When Sc2PtSn (P4/mmm) is calculated with r2SCAN, the lattice parameter along the a axis is 3.296 Å, the lattice parameter c is 7.500 Å, the density is 8.231 g/cm³, the average distance from each atom to its closest neighbor is 2.920 Å and the closest atom–atom distance is 2.842 Å. We ran HSE06 on the (0001) surface of Y$_4$Ru$_2$Ag (R-3m, rhombohedral) (7.7 Å film) and found that its calculated band gap is 0.00 eV. We ran r2SCAN on BaCaAg$_2$TeSF$_2$ (Imm2, orthorhombic) and found that its enthalpy of formation is -2.15 eV per atom. We ran r2SCAN on Ca$_3$HfZr$_2$N$_6$ (C2/m, monoclinic) and found that its lattice parameter along the a axis is 14.69 Å, its cell parameter along the b axis is 3.300 Å and its lattice parameter c is 6.767 Å. We ran PBEsol on In$_2$Sn$_5$ (Immm, orthorhombic) and found that its enthalpy of formation is 0.02 eV per atom. We ran vdW-DF2 on Sc substituting for Ca (site 3 of 3) in Ca5Ga2N4 (P21/c) (1 in 20) and found that its calculated E$_{gap}$ (HOMO-LUMO) is 0.000 eV. When K$_3$ZrNb$_2$O$_9$ (P-3m1, trigonal) is calculated with BEEF-vdW, the near-Fermi-level density of states (DOS, window half-width ≈ 0.4 eV) is 0.409 states/eV per atom. When SrCu$_2$Sn (P6$_3$/mmc, hexagonal) is calculated with r2SCAN, the volume per atom is 22.8 Å^3/atom.